| Formula | Symmetry | System | Method | Remark | Result |
|---|---|---|---|---|---|
| K2N2Cl | C2/m, No. 12 | +0.75% uniaxial strain along [100] | r²SCAN | - | average volume per atom 23.5 Å³ per atom |
| Ga2MgSe4 | P-42m, No. 111 | - | PET-OMat-S (machine-learned potential) | - | elastic tensor component C44 22.52 GPa; VRH Poisson's ratio 0.272; longitudinal acoustic velocity (polycrystalline average) 3.866 km s⁻¹; aggregate shear-wave velocity V_S 2.163 km s⁻¹; Debye temperature from elastic constants 241.4 K |
| SnTiSe2Te2 | P2/m, No. 10 | - | LDA | - | average volume per atom 25.6 Å³ per atom |
| Ca2Au5Al2 | P4/mmm | -0.5% biaxial strain in the (100) plane | r²SCAN | - | average volume per atom 20.2 Å³ per atom |
| CrIrLu2O8 | Cmmm, No. 65 | - | r²SCAN | - | calculated band gap E_g 0.00 eV |
| GaRhNbLi | F-43m, No. 216 | - | PBEsol | doubtful | ε(0) 38.6 |
| SnCuRuSc | F-43m, No. 216 | on the lattice of ScCoCuSn | PET-OMat-S (machine-learned potential) | - | longitudinal acoustic velocity (polycrystalline average) 4.990 km s⁻¹; aggregate shear-wave velocity V_S 1.982 km s⁻¹; Debye temperature from elastic constants 266.9 K |
| InCuGe2O6 | R3, No. 146 | - | MACE-MPA-0 (machine-learned potential) | without LO-TO splitting | highest optical phonon frequency at Γ 603 cm-1 |